DFT results

According to r²SCAN, Na2NpTeO7 (Ama2) has an electron mass (along a) of 14 m_e. According to r²SCAN+rVV10, KCdSbCl6 (P312) has an electron mass (in the ab plane) of 1.4 m_e and an electron mass (along c) of 1.3 m_e.